First-principles data

[r²SCAN+U] Ni2FeV3(PO4)6 (space group P1, #1): shortest P–O distance = 1.50 angstrom, shortest V–O distance = 1.84 angstrom, shortest Fe–O distance = 1.92 angstrom, shortest Ni–O distance = 2.09 angstrom